Compound  System  Theory  Remark  Shortest distance from the molecule's C to the surface's O [Å]  Height of the precursor's Ru above the undisturbed layer's top heavy atom [Å]  Net Bader charge of the adsorbed molecule [e]
methylated a-SiO2 representing SiOCH, with surface densities of 2.8 nm⁻² for Si-CH3 and 1.4 nm⁻² for OH  tricarbonyl(1,3-cyclohexadiene)ruthenium adsorbed on a full inhibitor layer of (dimethylamino)trimethylsilane (bound by SiMe3(NMe2) + H* → SiC3H9* + C2H7N; 0.7 per nm²), surface cell area 1.45 nm²  r2SCAN+rVV10  one patch of a glass that a learned potential made; the slab may have a lower form  3.03  0.4  0.00